First-principles data

crystal	symmetry	case	method	remark	result
MoNi2Cu	P4/mmm	Co substituting for Ni, 1 in 16	r2SCAN+rVV10	-	density of states within about 0.4 eV of the Fermi level 0.778 states/eV per atom
CaSi2O5	P-1	Ga substituting for Si (site 5 of 5), 1 in 8	DFT (PBEsol)	-	calculated widest gap near the Fermi level 4.449 eV; calculated gap between filled and empty levels 0.000 eV
MgZr3O	Pm-3m	Zr_Mg^0 defect, 35-atom supercell, elemental reference states	PET-MAD-S 1.6+D3(BJ) (machine-learned potential)	-	defect formation energy -0.06 eV
TiCoSi4	R-3m	(11-20)-oriented surface, 3.6 Å thick film	DFT-LDA	-	calculated band gap 0.00 eV
TaV2Si6	C222	-	MVS	-	density of states within about 0.4 eV of the Fermi level 0.354 states/eV per atom
Au3CuSn3	R-3	-	r2SCAN meta-GGA	-	volume 22.1 Å³/atom
Zr2PtGe	P21/m	-	HSE06 hybrid DFT	doubtful: it includes the strain energy of another functional's geometry	energy of formation -1.06 eV/atom
GeSiO4	Pmmm	neutral Si vacancy (site 2 of 2), 48-atom cell, from the pure elements	r2SCAN meta-GGA	-	defect formation energy 15.27 eV
ZrPtAl	P-62c	-	r2SCAN meta-GGA	-	lattice constant a 7.124 Å; lattice constant c 7.258 Å
GaAlS2Se	Cm	(010)-oriented surface, 11.2 Å thick film	PBEsol+D3(BJ)	-	calculated smallest direct gap 1.908 eV
BaZnIn	C2/m	(010)-oriented surface, 10.0 Å thick film	HSE06 hybrid DFT	-	density of states within about 0.2 eV of the Fermi level 0.548 states/eV per atom
Sr8AuP5	I-4	V_P^0 defect (site 1 of 2), 28-atom supercell, elemental reference states	r2SCAN+D3(BJ)	-	defect formation energy 3.60 eV
Ta9Nb2	C2/m	(001)-oriented surface, 10.9 Å thick film	HSE06 hybrid DFT	-	calculated band gap 0.00 eV
BaPd4SnP2	P4/mmm	V_Ba^0 defect, supercell size: 32 atoms	HSE03	-	density of states within about 0.4 eV of the Fermi level 0.496 states/eV per atom
NaMgCuF6	P312	(11-20)-oriented surface, 7.7 Å thick film	r2SCAN+rVV10	doubtful: the run may have ended in a false, metastable or unconverged electronic or spin state	electron affinity 7.58 eV
MgCdZnTe3	C2	-	PET-OMat-S (machine-learned potential)	-	shear modulus (Hill average) 15.06 GPa; Young's modulus (Hill average) 39.78 GPa; Poisson's ratio (Hill average) 0.320; longitudinal speed of sound in a polycrystal 3.430 km/s; transverse speed of sound in a polycrystal 1.763 km/s; elastic Debye temperature 182.5 K
Hf3ZrBi2P2	P3m1	(11-20) surface, 9.5 Å film	r2SCAN meta-GGA	-	surface energy 1.51 J/m2
rhombohedral BiFeO3	-	Co_Fe defect, 1 out of 6	DFT (PBEsol)	-	substitution energy 1.14 eV
BaCuBi	P-6m2	(11-20)-oriented surface, 4.6 Å thick film	HSE06 hybrid DFT	-	electron affinity 2.31 eV
Sc6As2S	C2/m	(110)-oriented surface, 14.1 Å thick film	r2SCAN meta-GGA	-	work function 3.42 eV
ordered Cs0.5Rb0.5C	Pnma	V_C^0 defect, supercell size: 32 atoms	DD-r2SCANH	-	calculated widest gap near the Fermi level 3.026 eV; calculated gap between filled and empty levels 3.026 eV; net spin moment of the cell 2 μB; largest spin moment on one atom 1.625 μB
Sr2CaLaNi8	R3m	-	SevenNet-0 (machine-learned potential)	-	elastic constant C44 20.07 GPa; highest zone-centre vibration of the computed cell 220.8 cm⁻¹; energy of mixing from Ca3LaNi8 and Sr3LaNi8 in the R3m structure 8.763 meV/atom; Poisson's ratio (Hill average) 0.377; longitudinal speed of sound in a polycrystal 4.181 km/s; transverse speed of sound in a polycrystal 1.857 km/s
MgAuIn	F-43m	(110) surface, 11.4 Å film	DFT-LDA	doubtful	density of states within about 0.2 eV of the Fermi level 0.448 states/eV per atom
NaLi2H3N2	Pm	-	B1WC	-	calculated widest gap near the Fermi level 2.424 eV; calculated gap between filled and empty levels 2.424 eV